{"formula": "diamond-cubic Ge", "sg": "Fd-3m", "case": "C on Ge's site next to Sb on Ge's site, at the measured lattice, charge +1, C3v symmetry", "xc": "RPBE", "average C–Ge bond length (3 bonds of the defect C, 64-site supercell, single k-point) [angstrom]": 2.094}